formula & space group & system & theory & remark & result \\
\hline
Pb4SnTe5 & I4/mmm & (100) surface, 9.1 Å film & LDA & doubtful: it includes the strain energy of another functional's geometry & surface energy per unit area 0.36 J/m2 \\
Ga₄PtY & P2₁/m & neutral point defect v_Ga (6-fold site), cell size N_atoms = 24 & vdW-DF2 & - & density of states within about 0.4 eV of the Fermi energy 0.330 states/eV per atom \\
ClCsO₂(100) surface & Cmcm & slab thickness = 9.7 Å & PBEsol & - & E_vac − E_CBM 2.28 eV \\
Al₂O₅Ti & Cmc2₁ & point defect Zn_Al (site 1 of 2), 1 in every 12 substituted & HSE06 & doubtful: it includes the strain energy of another functional's geometry & energy of substitution 6.78 eV \\